PBEsol ΔSCF on r2SCAN+rVV10 geometries predicts that a surface Al atom (bonded to F and 3 N; 1.7 Å below the adsorbate-free surface's top heavy atom; one of 3 alike) beside intact adsorbed ZnEt2 on F-covered AlN(0001) (3 F per 4 topmost Al) (adsorbed at an areal density of 1.00/nm²) (remark: its lab check passed, but had no case like this; the slab has an unscreened polarization field; the slab's own field lowers the top's lines by roughly 0.55 eV against the substrate's; its calibration, in a metal, may not carry over; at best metastable, as a reacted form is lower; a bond of the surface opens) has an Al 2p3/2 BE (vs. E_vac of the adsorbate-free surface, one-point calibration to experiment) of 79.54 eV.